Calculated properties

Calculations on Ca substituting for Y in YGaAl6N8 (P-42m) (1 in 4) with r2SCAN meta-GGA yield a ΔE_sub of 2.97 eV. Calculations on cadmium substituting for indium in InAu₂Bi (Pmmn, orthorhombic) (1 in 8) with r2SCAN meta-GGA yield a ΔE_sub of 0.24 eV. Calculations on Re substituting for Pd in orthorhombic PdSe2 (Pbca) (1 in 8) with DFT-LDA (remark: doubtful: it includes the strain energy of another functional's geometry) yield a ΔE_sub of 0.08 eV. Calculations on Ga substituting for Mg in MgVO3 (Cmcm) (1 in 6) with DFT (PBEsol) yield a ΔE_sub of 3.59 eV. With PET-OMat-S (machine-learned potential), we obtain for silver substituting for magnesium in MgIn₂SnAs₄ (I4̄2m, tetragonal) (1 in 5) a ΔE_sub of 1.60 eV. Calculations on Cd substituting for Al in Y3AlO6 (Cmc21) (1 in 4) with r2SCAN meta-GGA yield a ΔE_sub of 7.47 eV. With PET-OMat-S (machine-learned potential), we obtain for Sr substituting for K in KNaC2 (Pnma) (1 in 8) a ΔE_sub of -0.68 eV. With HSE06 hybrid DFT, we obtain for silicon substituting for oxygen in rock-salt barium monoxide (Fm3̄m, cubic) (1 in 27) (remark: doubtful: it includes the strain energy of another functional's geometry) a ΔE_sub of 8.25 eV. Calculations on palladium substituting for nickel in SrNi₂Ge (P6₃/mmc, hexagonal) (1 in 16) with DFT (PBEsol) yield a ΔE_sub of -0.34 eV. Calculations on lanthanum substituting for strontium in SrMgH₄ (Cmc2₁, orthorhombic) (1 in 8) with DFT (PBEsol) yield a ΔE_sub of 0.36 eV. With r2SCAN+rVV10, we obtain for manganese substituting for indium in indium monobismuthide (InBi) (P4/nmm, tetragonal) (1 in 16) (remark: doubtful) a ΔE_sub of 0.79 eV. With DFT-LDA, we obtain for selenium substituting for oxygen (site 2 of 3) in sulfuric anhydride (SO₃) (P2₁/c, monoclinic) (1 in 24) (remark: doubtful: it includes the strain energy of another functional's geometry) a ΔE_sub of 3.46 eV. With MACE-MPA-0 (machine-learned potential), we obtain for Pb substituting for Mo (next to 4 Nb and 4 Ta) in TaNb3Mo4 (Pmmm) (1 in 16) a ΔE_sub of 1.54 eV. Calculations on arsenic substituting for sulfur (4-fold site) in YCuS₂ (Pnma, orthorhombic) (1 in 16) with DFT (PBEsol) yield a ΔE_sub of 2.90 eV. Calculations on calcium substituting for barium (site 1 of 2) in Ba₃W₂O₉ (R3̄m, rhombohedral) (1 in 12) with OFR2 (remark: doubtful: it includes the strain energy of another functional's geometry) yield a ΔE_sub of 0.64 eV. With r2SCAN+D3(BJ)-ATM, we obtain for iridium substituting for gallium in indium gallium zinc oxide (InGaZnO₄) (R3m, rhombohedral) (1 in 4) a ΔE_sub of 6.09 eV. With HSE06 hybrid DFT, we obtain for niobium substituting for aluminum in MoAl₁₂ (Im3̄, cubic) (1 in 48) a ΔE_sub of 0.46 eV. With r2SCAN meta-GGA, we obtain for Pt substituting for Fe in BaFe2Al9 (P6/mmm) (1 in 4) a ΔE_sub of -2.41 eV. Calculations on aluminum substituting for silicon (site 4 of 5) in SnSi₉ (Cm, monoclinic) (1 in 45) with DFT-LDA (remark: doubtful: it includes the strain energy of another functional's geometry) yield a ΔE_sub of 0.59 eV. With vdW-DF2, we obtain for Bi substituting for Sn (site 2 of 3) in La2Pd3TiSn4 (C222) (1 in 12) (remark: doubtful: it includes the strain energy of another functional's geometry) a ΔE_sub of 0.41 eV. With r2SCAN meta-GGA, we obtain for Pd substituting for Pt in CaLaPt4 (F-43m) (1 in 16) a ΔE_sub of 0.45 eV. Calculations on tin substituting for tellurium in wurtzite cadmium(II) telluride (1 in 18) with r2SCAN meta-GGA yield a ΔE_sub of 2.97 eV. With DFT (PBEsol), we obtain for copper substituting for palladium (13-fold site) in Pd₃B (Pnma, orthorhombic) (1 in 24) a ΔE_sub of 0.38 eV. Calculations on Pb substituting for Al in B2 CoAl (Pm-3m) (1 in 16) with r2SCAN meta-GGA yield a ΔE_sub of 4.12 eV. With HSE06 hybrid DFT, we obtain for lutetium substituting for yttrium (3-fold site) in Y₃InN₂ (P6₃/mmc, hexagonal) (1 in 18) a ΔE_sub of -0.04 eV. With r2SCAN+SOC, we obtain for Zn substituting for Au in Ni2AuSn4 (R-3m) (1 in 4) (remark: doubtful: it includes the strain energy of another functional's geometry) a ΔE_sub of 0.43 eV. With BEEF-vdW, we obtain for gallium substituting for germanium (6-fold site) in CuMn₂Ge₂ (P2/c, monoclinic) (1 in 12) (remark: doubtful: it includes the strain energy of another functional's geometry) a ΔE_sub of -0.08 eV. Calculations on aluminum substituting for silver in phi-AgIn₂ (I4/mcm, tetragonal) (1 in 8) with r2SCAN+rVV10 yield a ΔE_sub of 0.24 eV. With DFT (PBEsol), we obtain for sulfur substituting for tellurium in SrPdTe (P6₃/mmc, hexagonal) (1 in 18) a ΔE_sub of -0.14 eV. With r2SCAN meta-GGA, we obtain for silver substituting for zinc (site 4 of 5) in 15R-zinc(II) sulfide (R3m, rhombohedral) (1 in 15) a ΔE_sub of 2.63 eV. With r2SCAN meta-GGA, we obtain for Pb substituting for Si in Pt3Si (C2/m) (1 in 8) a ΔE_sub of 2.63 eV. With r2SCAN meta-GGA, we obtain for iridium substituting for indium in indium sulphide (In₂S₃) (R3̄c, rhombohedral) (1 in 12) a ΔE_sub of 1.09 eV.